Computed values

MnAl2Ge [Cmcm]
functional: r2SCAN
V/N: 14.9 Å3/atom